a (001)-oriented ReSTe surface (F-43m) (15.3 Å thick film) was studied in LDA, where its workfunction equals 5.0 eV. a (100)-oriented Ni2InSb surface (Pmn21) (5.7 Å thick film) was studied in PBEsol, where its DOS within ~0.2 eV of E_F equals 0.611 states/eV per atom. The (110) surface plane of dimagnesium silicide (Mg2Si) (Fm-3m) (4.5 Å thick film) was studied in HSE06, where its ionisation energy equals 4.1 eV. a (11-20)-oriented InScZnO4 surface (R3m) (3.4 Å thick film) was studied in PBE, where its electron affinity χ equals 3.4 eV. Within r²SCAN, Ga substituting for Al in alpha-AlF3 (R-3c) (1 in 8) is found to have an a-axis lattice constant of 4.880 Å, a length of lattice vector c of 12.56 Å, an average of the 6 shortest interatomic distances from the doping site of 1.880 Å and a lattice volume change on a per-atom basis of 0.975 %. Within B3LYP, a two-dimensional (2D) nanosheet of 2H-tungsten telluride (3 layers thick) is found to have an electron affinity χ of 3.3 eV. NiAl (P6/mmm) was studied in LDA, where its E_f equals -0.6 eV per atom. When NiAl (CsCl type, Pm-3m) is measured, the formation enthalpy is -28.3 kcal/mol (298 K). A neutral S vacancy in a sheet of tungsten disulphide (WS2) (supercell of 36 atoms) was studied in HSEsol, where its ionisation energy equals 6.2 eV. Within PBEsol, AlIn (P4/mmm) (remark: doubtful: the cell and its end members may not have kept one structure) is found to have a ΔE_mix vs. Fm-3m Al and Fm-3m In of 157.5 meV per atom. Within PET-MAD-S 1.6 (machine-learned potential), In4AlGaAs6 (C222) is found to have a compression modulus of 59 GPa. a (001)-oriented β-platinum diiodide surface (13.4 Å thick film) was studied in MACE-MPA-0+D3(BJ) (machine-learned potential), where its E_surf equals 0.6 J/m2. Neutral O at an interstitial site in RuC2 (Pmmn) (ruthenium-rich, 24 atoms/cell) was studied in SCAN (remark: doubtful: it includes the strain energy of another functional's geometry), where its energy of formation equals -1.0 eV. Within LDA (VWN), a slab model of the (100) surface of AgIn (film thickness ca. 12 Å, Miller indices {101} in the underlying tetragonal lattice, Au substitution at the outermost In positions) (remark: doubtful) is found to have a DOS within ~0.2 eV of E_F of 0.344 states/eV per atom. Within r²SCAN, a (111)-oriented antifluorite dimagnesium germanide surface (14.7 Å thick film) is found to have an electron affinity χ of 2.6 eV. The (100) surface of SrSnP (P4/nmm) (10.8 Å film) was studied in RPBE+D3 (remark: doubtful: it includes the strain energy of another functional's geometry), where its E_surf equals 0.8 J/m2. Within LDA, CeZrO2S2 (R3m) (remark: doubtful) is found to have a hole conductivity effective mass (directional harmonic mean) of 1.102 m_0. Ga substituting for Si in β-cristobalite SiO2 (I-42d) (under +1% of biaxial strain in the (001) plane, 1 in 8) was studied in LDA, where its ΔE_sub equals 6.1 eV. Li2TaNbO6 (R3) was studied in MACE-MPA-0 (machine-learned potential), where its V/N equals 11 Å3/atom. In2Ga3P3As2 (Cm) was studied in PBE, where its calculated maximum gap around the Fermi energy equals 0.460 eV and its calculated ε(lowest unoccupied) − ε(highest occupied) equals 0.460 eV. a (010)-oriented ZrMoIr2Si2 surface (Pmc21) (7.2 Å thick film) was studied in LDA (remark: doubtful: it includes the strain energy of another functional's geometry), where its E_surf equals 3.0 J/m2. PdNiGeSi (Pmm2) was studied in PBEsol, where its DOS within ~0.2 eV of E_F equals 0.316 states/eV per atom and its mean Fermi velocity ⟨v_F⟩ equals 6.107 10⁵ m/s. A Pb substitutional on Ca in rock-salt calcium monoselenide (Fm-3m) (1/16 substitution) was studied in PBEsol, where its calculated maximum gap around the Fermi energy equals 2.058 eV and its calculated ε(lowest unoccupied) − ε(highest occupied) equals 2.058 eV. Experiment gives undoped CaSe (NaCl type, Fm-3m) a band gap of 3.85 eV (single crystal, 2 K, indirect, X conduction band to Γ valence band). An Ag substitutional on Sn in SnSb2S2Te2 (R-3m) (x_Ag = 14.3%) was studied in r²SCAN, where its DOS within ~0.4 eV of E_F equals 0.312 states/eV per atom. Within PET-OMat-S (machine-learned potential), a neutral Hf vacancy in hafnium diboride (HfB2) (P-3m1) (boron-rich, 54 atoms/cell) is found to have an energy of formation of 1.8 eV.